Calculated properties

We ran r2SCAN on AgPS2 (R-3, No. 148) and found that its centroid of the Ag-projected phonon DOS is 65 1/cm, its centroid of the P-projected phonon DOS is 290 1/cm and its centroid of the S-projected phonon DOS is 238 1/cm.
When Ga2CrS4 (P-1, No. 2) is calculated with r²SCAN+rVV10, the centroid of the Ga-projected phonon DOS is 176 1/cm, the centroid of the Cr-projected phonon DOS is 178 1/cm and the centroid of the S-projected phonon DOS is 256 1/cm.
We ran r2SCAN on MnCoGe (P3m1, No. 156) and found that its centroid of the Mn-projected phonon DOS is 185 1/cm, its centroid of the Co-projected phonon DOS is 184 1/cm and its centroid of the Ge-projected phonon DOS is 180 1/cm.
When Na3GeTe3 (P21/c, No. 14) is calculated with r²SCAN+rVV10, the centroid of the Na-projected phonon DOS is 119 1/cm, the centroid of the Ge-projected phonon DOS is 187 1/cm and the centroid of the Te-projected phonon DOS is 82 1/cm.
We ran r²SCAN+U on MgNi2F6 (P-31m) and found that its centroid of the Mg-projected phonon DOS is 324 1/cm, its centroid of the Ni-projected phonon DOS is 240 1/cm and its centroid of the F-projected phonon DOS is 319 1/cm.
When behoite (Be(OH)2) is calculated with r2SCAN, the centroid of the Be-projected phonon DOS is 688 1/cm, the centroid of the O-projected phonon DOS is 482 1/cm and the centroid of the H-projected phonon DOS is 1726 1/cm.
We ran r²SCAN+rVV10 on NiGa2Te4 (P1, No. 1) and found that its average phonon frequency is 130 1/cm, its equivalent Debye temperature for the first phonon frequency moment is 249 K, its largest gap in the vibrational density of states (VDOS) is 43 1/cm, its zero-point vibrational energy is 24.1 meV/atom and its constant-volume specific heat capacity at 298 K is 0.237 kJ/(kg K).
When AuGaS2 (R-3m, No. 166) is calculated with r2SCAN, the centroid of the Au-projected phonon DOS is 72 1/cm, the centroid of the Ga-projected phonon DOS is 152 1/cm and the centroid of the S-projected phonon DOS is 291 1/cm.
When Ba3Si2As4 (C2/c, No. 15) is calculated with r²SCAN+rVV10, the centroid of the Ba-projected phonon DOS is 82 1/cm, the centroid of the Si-projected phonon DOS is 311 1/cm and the centroid of the As-projected phonon DOS is 141 1/cm.
When Ca2Co(BO3)2 (C2/m, No. 12) is calculated with r²SCAN+U, the centroid of the Ca-projected phonon DOS is 198 1/cm, the centroid of the Co-projected phonon DOS is 211 1/cm, the centroid of the B-projected phonon DOS is 903 1/cm and the centroid of the O-projected phonon DOS is 472 1/cm.
When Fe2C2N3H3F5 (C2/c, No. 15) is calculated with r2SCAN, the centroid of the Fe-projected phonon DOS is 242 1/cm, the centroid of the C-projected phonon DOS is 893 1/cm, the centroid of the N-projected phonon DOS is 740 1/cm, the centroid of the H-projected phonon DOS is 1686 1/cm and the centroid of the F-projected phonon DOS is 260 1/cm.
We ran r2SCAN on scheelite-type HoVO4 and found that its centroid of the Ho-projected phonon DOS is 129 1/cm, its centroid of the V-projected phonon DOS is 407 1/cm and its centroid of the O-projected phonon DOS is 447 1/cm.
When LaCuSb2 (P4/nmm, No. 129) is calculated with r²SCAN+rVV10, the centroid of the La-projected phonon DOS is 109 1/cm, the centroid of the Cu-projected phonon DOS is 115 1/cm and the centroid of the Sb-projected phonon DOS is 110 1/cm.
When Ce(SO4)2·4H2O (Fddd) is calculated with r²SCAN+rVV10, the centroid of the Ce-projected phonon DOS is 153 1/cm, the centroid of the H-projected phonon DOS is 1639 1/cm, the centroid of the S-projected phonon DOS is 669 1/cm and the centroid of the O-projected phonon DOS is 466 1/cm.
We ran r²SCAN+rVV10 on MoO2Cl2·H2O (Pmn21, No. 31) and found that its centroid of the Mo-projected phonon DOS is 255 1/cm, its centroid of the O-projected phonon DOS is 440 1/cm, its centroid of the H-projected phonon DOS is 1607 1/cm and its centroid of the Cl-projected phonon DOS is 179 1/cm.
When Ti(PO4)F (C2/c) is calculated with r2SCAN, the centroid of the Ti-projected phonon DOS is 328 1/cm, the centroid of the P-projected phonon DOS is 634 1/cm, the centroid of the O-projected phonon DOS is 513 1/cm and the centroid of the F-projected phonon DOS is 310 1/cm.